Simulation summary

PET-MAD-S 1.6 (machine-learned potential) run on orthorhombic In₆GaPAs₆ (Imm2, orthorhombic), neutral V_As (site 1 of 6), 28-atom cell, from the pure elements finished: defect formation energy = 2.7 eV
DFT (PBEsol) run on ZrNbCN (Pmm2), neutral Nb vacancy (next to 4 C and 2 N), 32-atom cell, from the pure elements finished: defect formation energy = 4.6 eV
r²SCAN+rVV10 run on rhombohedral ScTi₂VO₆ (R3, rhombohedral), neutral v_Sc, 40-atom cell, from the pure elements (remark: doubtful: it includes the strain energy of another functional's geometry) finished: defect formation energy = 3.8 eV
PET-MAD-S 1.6 (machine-learned potential) run on trigonal HfZr₂PtTe₈ (P3m1, trigonal), neutral V_Te (site 3 of 8), 36-atom cell, from the pure elements (remark: doubtful: it includes the strain energy of another functional's geometry) finished: defect formation energy = 2.4 eV
HSE06 hybrid DFT run on rhombohedral Sc₈CN₃S₃ (R3̄m, rhombohedral), neutral C_N, 60-atom cell, from the pure elements (remark: doubtful: it includes the strain energy of another functional's geometry) finished: defect formation energy = 2.0 eV
DFT (PBEsol) run on tetragonal YCoBN (P4/nmm, tetragonal), neutral Yᵢ, 32-atom cell, from the pure elements finished: defect formation energy = 8.6 eV
SevenNet-l3i5 (machine-learned potential) run on monoclinic Ga₅AlN₅As (Cm, monoclinic), neutral V_N (site 2 of 5), 36-atom cell, from the pure elements finished: defect formation energy = 3.5 eV
r2SCAN meta-GGA run on hexagonal TiWAlC (P6̄m2, hexagonal), neutral W_Ti, 32-atom cell, from the pure elements finished: defect formation energy = 1.5 eV
HSE06 hybrid DFT run on monoclinic Zr₂Ta₄C₅Si (Pm, monoclinic), neutral V_C (site 1 of 5), 24-atom cell, from the pure elements (remark: doubtful: it includes the strain energy of another functional's geometry) finished: defect formation energy = 0.5 eV
DFT-LDA run on Mg3Zn3S2Te4 (Cm), neutral Te-on-Zn antisite (site 2 of 3), 36-atom cell, from the pure elements (remark: doubtful: it includes the strain energy of another functional's geometry) finished: defect formation energy = 2.5 eV
DFT (PBEsol) run on hexagonal HfPdNiAl (P6̄m2, hexagonal), neutral Al_Pd, 32-atom cell, from the pure elements finished: defect formation energy = 0.9 eV
HSE06 hybrid DFT run on orthorhombic ordered K₀.₅Li₀.₅CuCl₂ (I222, orthorhombic), neutral Li_Cu, 32-atom cell, from the pure elements finished: defect formation energy = -2.1 eV